Computed values

Bi3SbS2Se4 (space group Cm) by r2SCAN+D3(BJ) → hole eff. mass (directional harmonic avg.) 0.308 m_0
ScAlN2 (space group P-4m2) by GGA-PBE → hole eff. mass (directional harmonic avg.) 1.946 m_0, highest phonon frequency at q = 0 for the cell used in the calculation 650.5 cm^-1, alloy formation enthalpy from the F-43m parent compounds AlN and ScN 106.2 meV per atom
silver tetrachloroaluminate (space group P-1) by GGA-PBE (remark: doubtful) → hole eff. mass (directional harmonic avg.) 3.083 m_0
2H-cadmium diiodide by PBE+D3(BJ) → hole eff. mass (directional harmonic avg.) 0.675 m_0
Y3AlO6 (space group Cmc2_1) by mBJ (remark: doubtful) → hole eff. mass (directional harmonic avg.) 1.957 m_0
ScYAlN3 (space group Cc) by r²SCAN (remark: doubtful) → hole eff. mass (directional harmonic avg.) 0.962 m_0
BaSrZr2O6 (space group I-42m) by GGA-PBEsol (remark: doubtful) → hole eff. mass (directional harmonic avg.) 1.496 m_0
InGa5Al3Sb3As6 (space group P31m) by r²SCAN → hole eff. mass (directional harmonic avg.) 0.134 m_0
In2Ga2AlP2As3 (space group Cm) by r²SCAN → hole eff. mass (directional harmonic avg.) 0.177 m_0, alloy formation enthalpy from the Cm parent compounds In4AlP2As3 and Ga4AlP2As3 13.18 meV per atom
GeAsSe (space group Pnna), nanosheet, number of layers: 1 by PBE+D3(BJ) (remark: doubtful) → hole eff. mass (directional harmonic avg.) 2.722 m_0
thallium monofluoride-I (space group P4/nmm), nanosheet, number of layers: 1 by GGA-PBE → hole eff. mass (directional harmonic avg.) 1.061 m_0
Y2TaNbO8 (space group P-1) by GGA-PBEsol → hole eff. mass (directional harmonic avg.) 3.734 m_0
β-divanadium pentoxide (space group P2_1/m), nanosheet, 2 ML by r²SCAN (remark: doubtful) → hole eff. mass (directional harmonic avg.) 3.463 m_0
Ga4Al4N2As5P (space group Cm) by DFT-LDA (remark: doubtful) → hole eff. mass (directional harmonic avg.) 0.459 m_0
BaSrZrTiO6 (space group Pmm2) by GGA-PBEsol (remark: doubtful) → hole eff. mass (directional harmonic avg.) 1.244 m_0
In3P2As (space group I-4m2) by LAK → hole eff. mass (directional harmonic avg.) 0.168 m_0